First-principles data

| formula | space group | case | theory | remark | migration barrier for interstitial Li along the easiest path, by HSE06 [eV] |
|---|---|---|---|---|---|
| GaAlN2 | Pna21 | ion: Li, by: interstitial, directions: 1 | HSE06 (on a learned potential's structures, which DFT didn't relax again where its forces were small, with any size correction from that potential's own relaxations, and in HSE06's lattice) | - | 1.38 |
| zircon-type lutetium orthovanadate | I4_1/amd | ion: Li, by: interstitial, directions: 1 | HSE06 (on a learned potential's structures, which DFT didn't relax again where its forces were small, with any size correction from that potential's own relaxations, and in HSE06's lattice) | - | 0.067 |
| Sr2ZnN2 | I4/mmm | ion: Li, by: interstitial, directions: 1 | a search for hops corrected in HSE06 (with a learned potential, which alone relaxed some or all structures) | - | 0.797 |
| Fe2Ge3O8 | C2/m | ion: Li, by: interstitial, directions: 1 | HSE06 (on a learned potential's structures, which DFT didn't relax again where its forces were small, with any size correction from that potential's own relaxations, and in HSE06's lattice) | - | 0.153 |
| wolframite-type nickel tungstate | - | ion: Li, by: interstitial, directions: 1 | a search for hops corrected in HSE06 (with a learned potential, which alone relaxed some or all structures) | here with no correction for the supercell's size | 0.896 |
| Sr4Ti3O10 | I4/mmm | ion: Li, by: interstitial, directions: 1 | a search for hops corrected in HSE06 (with a learned potential, which alone relaxed some or all structures) | - | 0.94 |
| orthorhombic gallium ferrite | - | ion: Li, by: interstitial, directions: 1 | HSE06 (on a learned potential's structures, which DFT didn't relax again where its forces were small, with any size correction from that potential's own relaxations, and in HSE06's lattice) | here with no correction for the supercell's size | 0.651 |
| Ga2AlN3 | Cmc2_1 | ion: Li, by: interstitial, directions: 1 | HSE06 (on a learned potential's structures, which DFT didn't relax again where its forces were small, with any size correction from that potential's own relaxations, and in HSE06's lattice) | - | 1.255 |
| beta′-MoO3 | P21/c | ion: Li, by: interstitial, directions: 1 | a search for hops corrected in HSE06 (with a learned potential, which alone relaxed some or all structures) | - | 0.41 |
| calcite-type InBO3 | R-3c | ion: Li, by: interstitial, directions: 1 | HSE06 (on a learned potential's structures, which DFT didn't relax again where its forces were small, with any size correction from that potential's own relaxations, and in HSE06's lattice) | - | 0.98 |
| spinel nickel germanate | - | ion: Li, by: interstitial, directions: 1 | HSE06 (on a learned potential's structures, which DFT didn't relax again where its forces were small, with any size correction from that potential's own relaxations, and in HSE06's lattice) | - | 0.28 |
| pyrochlore Y2Mn2O7 | - | ion: Li, by: interstitial, directions: 1 | a search for hops corrected in HSE06 (with a learned potential, which alone relaxed some or all structures) | - | 2.305 |
| Mg2VO3 | I4/mmm | ion: Li, by: interstitial, directions: 1 | HSE06 (on a learned potential's structures, which DFT didn't relax again where its forces were small, with any size correction from that potential's own relaxations, and in HSE06's lattice) | - | 1.316 |